Computed values

HSE06 run on 3C-SiC in F-43m, Fe on Si's site finished: distance from the Fe atom to its nearest neighbour, C (charge +2) = 1.89 Å, displacement of the Fe atom from the lattice site (charge +2) = 0.01 Å, distance from the Fe atom to its nearest neighbour, C (charge +1) = 1.93 Å, displacement of the Fe atom from the lattice site (charge +1) = 0.01 Å, distance from the Fe atom to its nearest neighbour, C (charge 0) = 1.97 Å, displacement of the Fe atom from the lattice site (charge 0) = 0.01 Å